Simulation summary

We ran HSE on a (001)-oriented surface of InBa2Te4 (space group #11) (9.3 Å film) (remark: doubtful) and found that its work function φ is 3.24 eV. When an atomically thin sheet of In2Sb4Se4Te5 (space group #8) (2 layers) is calculated with HSEsol, the IP is 5.45 eV.